Simulation summary

With optB88-vdW, we obtain for Te$_\text{S}^{0}$ in Pb$_4$SSe$_2$Te in Pmm2 (32-atom supercell, elemental reference states) a formation energy of 0.48 eV. Calculations on Se$_\text{i}^{0}$ in WSe$_2$ (tungsten(IV) selenide) in P6$_3$/mmc (in-plane strain: -1.2% biaxial, plane: (0001), cell size: 24 atoms, μ_W at the W-rich limit) with DFT-r2SCAN (remark: doubtful: it includes the strain energy of another functional's geometry) yield a formation energy of 6.28 eV. With rVV10, we obtain for V$_\text{Te}^{0}$ (site 2 of 2) in ThTe$_2$I$_2$ in C2/m (30-atom supercell, elemental reference states) a formation energy of 0.61 eV. With PBE+D3(BJ), we obtain for V$_\text{S}^{0}$ in NbMoS$_2$Se$_2$ in P$\bar{6}$m2 (24-atom supercell, elemental reference states) a formation energy of 2.93 eV. With rSCAN, we obtain for a neutral Ge-on-Si antisite (next to 1 C) in Si2CGe in R3m (28-atom cell, from the pure elements) (remark: doubtful: it includes the strain energy of another functional's geometry) a formation energy of 0.56 eV. With PBE+rVV10L, we obtain for Se$_\text{Te}^{0}$ in TeSe$_5$ in P1 (supercell of 30 atoms, under tellurium-rich conditions) (remark: doubtful: it includes the strain energy of another functional's geometry) a formation energy of 0.07 eV. Calculations on V$_\text{Te}^{0}$ in PtSeTe in P3m1 (27-atom supercell, elemental reference states) with PET-OMat-S (machine-learned potential) yield a formation energy of 1.78 eV. Calculations on P$_\text{Zn}^{0}$ in ZnGeP$_2$ (ZGP) in P$\bar{4}$m2 (32-atom supercell, elemental reference states) with PET-OMAD-S (machine-learned potential) yield a formation energy of 2.57 eV. With PET-MAD-S 1.6 (machine-learned potential), we obtain for F$_\text{i}^{0}$ in Si$_3$CGe$_2$ in P3m1 (24-atom supercell, elemental reference states) a formation energy of -3.33 eV. With DFT-PBE, we obtain for C$_\text{i}^{0}$ in TiWAlC in P$\bar{3}$m1 (32-atom supercell, elemental reference states) (remark: doubtful: it includes the strain energy of another functional's geometry) a formation energy of 1.41 eV. Calculations on V$_\text{Zr}^{0}$ in Zr$_3$CN in R3c (30-atom supercell, elemental reference states) with DFT-PBE yield a formation energy of 4.23 eV. With SevenNet-l3i5 (machine-learned potential), we obtain for a neutral Ni-on-Rh antisite in Rh2Ni3Al10 in P4/mmm (30-atom cell, from the pure elements) a formation energy of 1.01 eV. Calculations on V$_\text{N}^{0}$ in Ca$_4$In$_2$N in I4$_1$/amd (28-atom supercell, elemental reference states) with DFT-r2SCAN (remark: doubtful: it includes the strain energy of another functional's geometry) yield a formation energy of 3.27 eV. Calculations on V$_\text{Se}^{0}$ in Zn$_4$SeS$_3$ in P$\bar{4}$3m (32-atom supercell, elemental reference states) with MACE-MPA-0 (machine-learned potential) yield a formation energy of 3.81 eV. Calculations on V$_\text{Hg}^{0}$ in BaHg in Pm$\bar{3}$m (supercell of 32 atoms, under barium-rich conditions) with SevenNet-0 (machine-learned potential) yield a formation energy of -0.12 eV. Calculations on a neutral H interstitial in 4H-Ge in P63/mmc (32-atom cell, from the pure elements) with DFT-PBE (remark: doubtful) yield a formation energy of 1.23 eV. Calculations on V$_\text{Ge}^{0}$ (site 2 of 2) in Si$_4$CGe$_3$ in Amm2 (32-atom supercell, elemental reference states) with DFT-PBEsol (remark: doubtful) yield a formation energy of 0.56 eV. With DFT (LDA), we obtain for a neutral O vacancy (next to 2 Ge and 1 Ti) in TiGeO4 in Cmmm (24-atom cell, from the pure elements) (remark: doubtful: it includes the strain energy of another functional's geometry) a formation energy of 4.58 eV. Calculations on V$_\text{Bi}^{0}$ in Li$_3$Bi (trilithium bismuthide) in P6$_3$/mmc (supercell of 24 atoms, under lithium-rich conditions) with PBE+D4 (remark: doubtful: it includes the strain energy of another functional's geometry) yield a formation energy of 0.91 eV. Calculations on V$_\text{O}^{0}$ (next to 2 Si) in TiSiO$_4$ (titanium orthosilicate) in P$\bar{6}$m2 (36-atom supercell, elemental reference states) with DFT-PBE yield a formation energy of 5.11 eV. With PET-OMat-S (machine-learned potential), we obtain for a neutral In vacancy in GaInSb2 in P3m1 (36-atom cell, from the pure elements) a formation energy of 1.83 eV. With DFT-PBE, we obtain for a neutral In-on-Al antisite (site 1 of 2) in rhombohedral Al₂GaInO₆ in #146 (40-atom simulation cell, with respect to the elemental phases) a formation energy of 4.36 eV. With optB88-vdW, we obtain for N$_\text{Br}^{0}$ in alpha-hafnium nitride bromide (24-atom supercell, elemental reference states) (remark: doubtful: it includes the strain energy of another functional's geometry) a formation energy of 4.96 eV. Calculations on a neutral H interstitial in HfNbZr2O8 in Fmm2 (24-atom cell, from the pure elements) with PET-MAD-S 1.6 (machine-learned potential) yield a formation energy of 0.36 eV.